Boltzmann equation in r2SCAN predicts that Zn2TeSe [R3m] has a relative coherence contribution to the lattice thermal conductivity at room temperature (BTE, r2SCAN) of 0.66 %, a ratio of largest to smallest principal lattice thermal conductivity at room temperature from the phonon Boltzmann equation at the r²SCAN level of 1.05, a r2SCAN BTE phonon thermal conductivity κph in the direction of poorest heat conduction at room temperature of 10.92 W m-1 K-1, a mean ratio of phonon line width to phonon frequency at room temperature (DFT-BTE, r2SCAN) of 1.05 % and a r2SCAN direction-averaged lattice thermal conductivity κL at room temperature of 11.3 W m-1 K-1.

HSE06 gives Rb₅CuO₂S [P4/mmm, #123] a calculated electronic band gap of 2.4 eV.

r²SCAN gives 2H-niobium diselenide a Fermi velocity (RMS average) of 2.20 10⁵ m/s, a plasma frequency ωp along a of 1.35 eV, a plasma energy along the b direction of 1.35 eV and a c-axis plasma frequency of 1.05 eV.

G0W0 with the Wannier-Mott model (from r2SCAN) gives GaAlSb2 [P-4m2] a lowest direct exciton energy (G0W0+BSE) of 1.37 eV.

r2SCAN+U predicts that Na₅Fe₃Sb₂O₁₀ [P1, #1] (remark: without LO-TO splitting) has a highest-frequency Γ mode without LO–TO splitting of 637 cm-1.

r²SCAN gives Ti3Nb2Mo [P21/m] a Fermi velocity (RMS average) of 2.83 10⁵ m/s, a plasma frequency ωp along a of 4.13 eV, a plasma energy along the b direction of 3.21 eV and a c-axis plasma frequency of 3.15 eV.

r²SCAN predicts that a (101)-oriented surface of SrTe₂ [I4/mcm, #140] has a surface energy of 0.4 J/m^2.

G₀W₀@r2SCAN (with r2SCAN's spin-orbit coupling added) predicts that BiTiNbO6 [P1] has a calculated G0W0+SOC direct band gap of 4.05 eV and a calculated direct QP gap minus fundamental QP gap (G_0W_0, SOC included) of 0.18 eV.

PBEsol predicts that Ti₂V [I4/mmm, #139] has a net magnetic moment μ of 0.0 μ_B/atom.

r²SCAN gives Sc₂GaSn₃ [Amm2, #38] a shear modulus G of 42 GPa and a modulus of elasticity of 104 GPa.

HSE06 predicts that Pr₃GaSe₂ [C2/m, #12] (remark: 4f levels left out) has a calculated electronic band gap of 0.0 eV.

r²SCAN gives Mg₃Ni₂Ga [Fd-3m, #227] a shear modulus G of 57 GPa and a modulus of elasticity of 140 GPa.

HSE06+D3 predicts that PtO2 [P63mc] has a formation energy from the elements of -0.4 eV per atom. Measurements on PtO2 (phase not stated) find a formation enthalpy of -133.98 kJ/mol (298 K).

r2SCAN+U predicts that BiCo₂BP₂O₁₀ [P2₁/m, #11] has a maximum magnetic moment on an individual atom of 2.63 μB, a saturation magnetization of 0.00 T and an energy of the lowest non-ferromagnetic order relative to the ferromagnetic state of -2 meV per magnetic atom.

r2SCAN+D4 predicts that Ce₂SeF₄ [R-3m, #166] has a formation energy from the elements of -3.9 eV per atom.

r²SCAN gives a (001)-oriented surface of Li₅Cu(PO₄)₂ [Pm, #6] a surface energy of 0.5 J/m^2.

r2SCANh gives BaCr₂O₆ [Cmcm, #63] (remark: the magnetic order is undecided) a maximum magnetic moment on an individual atom of 0.84 μB, a saturation magnetization of 0.18 T and an energy of the lowest non-ferromagnetic order relative to the ferromagnetic state of 0.0 meV per magnetic atom.

r²SCAN gives 2H-CuFeO2 [P63/mmc] a formation energy from the elements of -1.2 eV per atom. Measurements on CuFeO2 (R-3m) find a formation enthalpy of -127.3 kcal/mol (single crystal, 298 K).

r²SCAN predicts that Th₅Cu₆ [Cmmm, #65] has a formation energy from the elements of -0.1 eV per atom.

r2SCAN+rVV10 predicts that a (105)-oriented surface of ThRu₂Si₂ [I4/mmm, #139] has an electron work function of 3.7 eV.

r²SCAN predicts that FeCuSb [P4/nmm, #129] has a volume of 16 Å^3/atom.

r²SCAN predicts that ordered Cd₀.₂Zn₀.₈S [I-4, #82] has a volume of 21 Å^3/atom.

r²SCAN predicts that Y₂PdGa [P2₁/m, #11] has a clean-limit coherence length (r2SCAN) of 1286 nm, a λL (clean limit, r2SCAN) of 83 nm, a r2SCAN product λ⟨ω²⟩ of EPC constant and mean square phonon frequency of 77 meV² and a logarithmic average phonon frequency ω_log in r2SCAN of 11.2 meV.

r²SCAN gives a (100)-oriented surface of KGa₃ [I-4m2, #119] a surface energy of 0.6 J/m^2.

the RPA on the rivals' mixture (on r2SCAN's orbitals) gives Sc₂GeSe [I4₁/amd, #141] a RPA energy relative to competing phases of 8 meV atom⁻¹.

r2SCAN+rVV10 gives CaTi₃O₇ [Pnma, #62] a shear modulus G of 41 GPa and a modulus of elasticity of 93 GPa.

r2SCAN+U+rVV10 predicts that Li₂MoBr₆ [R-3, #148] has a calculated Kane energy at the minimum direct band gap of 0.37 eV and a calculated optical absorption edge minus bandgap of 0.25 eV.

r2SCAN+rVV10 predicts that ThSbN [C2/m, #12] has a volume of 23 Å^3/atom.

r2SCAN+rVV10 gives a (102)-oriented surface of In₂GeSe [I-42d, #122] a surface energy of 0.6 J/m^2.

r²SCAN gives Li₂VF₆ [P4₂/mnm, #136] a volume of 10 Å^3/atom.

r²SCAN gives BaMg₂O₃ [Cmc2₁, #36] a volumetric mass density of 4.29 g/cm³, an energy relative to the most stable decomposition products of 90 meV atom⁻¹ and a cohesion energy of 5.14 eV per atom.

r²SCAN gives a (111)-oriented surface of SnTe₅ [P2/m, #10] a surface energy of 0.2 J/m^2.